Crystal & System & Method & Remark & Result \\
\hline
Ru (0001), bare & (1-ethyl-1,4-cyclohexadiene)(ethylbenzene)ruthenium adsorbed on a full inhibitor layer of ethanol (bound by EtOH → C2H5O* + ½ H2; 5.7 per nm²), A = 1.57 nm², P = 10 Pa & transition-state theory on rev-vdW-DF2//r2SCAN+rVV10 & not checked against measurements; with estimated vibrations & log10 of the equilibrium fractional coverage by the intact molecule, ignoring reactions (250 °C) -9.6 \\
amorphous SiO2 surface with an OH density of 4.1 nm⁻² & Si(NCO)4 adsorbed, A = 1.45 nm², P = 10 Pa & transition-state theory on optB88-vdW//r2SCAN+rVV10 & not checked against measurements; one patch of a glass that a learned potential made; the reference surface relaxed to a lower form; the slab has a lower form & log10 of the equilibrium fractional coverage by the intact molecule, ignoring reactions (250 °C) -4.0 \\
amorphous Si3N4 with 4.3 NH2 and 4.3 NH per nm² & benzaldehyde adsorbed, 1.16 nm² cell, gas at 10 Pa & transition-state theory on rev-vdW-DF2//r2SCAN+rVV10 & not checked against measurements; one patch of a glass that a learned potential made; the slab has a lower form & log10 of the equilibrium fractional coverage by the intact molecule, ignoring reactions (250 °C) -7.0 \\
bare W(110) & (cyclopentadienyl)tris(dimethylamido)hafnium adsorbed on a full inhibitor layer of acetylacetone (enol) (bound by Hacac → C5H7O2* + ½ H2; 2.7 per nm²), 1.48 nm² cell, gas at 10 Pa & transition-state theory on r2SCAN+rVV10 & not checked against measurements; with estimated vibrations & log10 of the equilibrium fractional coverage by the intact molecule, ignoring reactions (250 °C) -8.3 \\
Mo (110), bare & MoCl5 adsorbed on a full inhibitor layer of hexanethiol (bound by HexSH → C6H13* + S* + ½ H2; 2.6 per nm²), less one molecule per cell,, A = 1.54 nm², P = 10 Pa & transition-state theory on optB88-vdW//r2SCAN+rVV10 & not checked against measurements; its electronic state is in doubt; with estimated vibrations & log10 of the equilibrium fractional coverage by the intact molecule, ignoring reactions (400 °C) 0.0 \\
amorphous Al2O3 slab terminated by 7.2 F per nm² & (dimethylamino)trimethylsilane adsorbed, A = 1.11 nm², P = 10 Pa & transition-state theory on rev-vdW-DF2//r2SCAN+rVV10 & not checked against measurements; one patch of a glass that a learned potential made; the slab has a lower form & log10 of the equilibrium fractional coverage by the intact molecule, ignoring reactions (250 °C) -0.3 \\